DFT results

Formula & Space group & Case & experiment & Theory & Result \\
\hline
GaSF & P3m1 & at 1 GPa & - & vdW-DF2 & harmonic mean of the directional hole effective masses 1.706 m0 \\
Sn$_{3}$TaTeSe$_{7}$ & Pm & - & - & r²SCAN+D3(BJ) & mean density of states in a window of roughly ±0.4 eV centred on E$_{F}$ 0.240 states/eV per atom \\
wurtzite AlAs & P6$_{3}$mc & uniaxial strain ∥ [0001]: +2% & unstrained AlAs (zincblende, F-43m): smallest direct gap = 3.14 eV (300 K, transmission) & GW (G0W0@PBE) & calculated minimum direct band gap 2.441 eV \\
Fe$_{2}$Co$_{3}$Ni$_{2}$ & R3m & - & - & DFT (r2SCAN) & formation energy per atom 0.02 eV per atom \\